Computed values

compound & symmetry & functional & result \\
\hline
MgZr3Zn2 & P4/mmm & r2SCAN & optical dielectric constant (real part, 633 nm) 3.2; imaginary part of the relative permittivity at 633 nm 29 \\
RbSiH5 & Ima2 & r2SCAN & occupation n_4p per Rb atom 6.0; occupied Rb 4p band center relative to the valence band maximum -10.56 eV; occupation n_3p per Si atom 2.6; occupied Si 3p band center relative to the valence band maximum -3.87 eV; occupation n_1s per H atom 1.2; occupied H 1s band center relative to the valence band maximum -3.18 eV \\